r2SCAN meta-GGA run on PtAu2Cu9 (space group P-3m1) finished: energy of formation = -0.1 eV per atom
HSE06 hybrid DFT run on AgCuSn (space group R-3m) finished: density of states within about 0.2 eV of the Fermi level = 0.227 states/eV per atom